Q: What does DFT (PBE) give for CHf2MoN2 [P-3m1]?
A: The density of states within about 0.2 eV of the Fermi level is 0.395 states/eV per atom.

Task: estimate the PBE+D4 result for AuGaSeTe [P4/mmm].
Answer: density of states within about 0.2 eV of the Fermi level 0.368 states/eV per atom and mean Fermi velocity 10.50 10⁵ m/s